MgTiMo(PO4)3 (R3c) was studied in r²SCAN+U, where its electric field gradient Vzz at Mg equals -0.84 ×10²¹ V/m², its Mg-site field-gradient asymmetry parameter equals 0.00, its size of the Mg NMR quadrupolar coupling CQ equals 4.03 MHz, its highest pure quadrupole resonance frequency of magnesium equals 1.21 MHz, its electric field gradient Vzz at Ti equals 0.151 ×10²¹ V/m² and its Ti-site field-gradient asymmetry parameter equals 0.00.
orthorhombic Ti6Ir5Cu (Cmmm, No. 65) was studied in DFT-r2SCAN, where its Ti 3d contribution to N(EF) in states per eV per Ti atom equals 1.09, its Ir 5d contribution to N(EF) in states per eV per Ir atom equals 0.32 and its Cu 3d contribution to N(EF) in states per eV per Cu atom equals 0.12.